First-principles data

rock-salt ScN in Fm-3m
functional: DFT-r2SCAN
ρ: 4.30 g/cm³
cohesion energy: 6.59 eV atom⁻¹
measured: density = 4.21 g/cm³ (B1), cohesive energy = 6.7 eV per atom (rock-salt)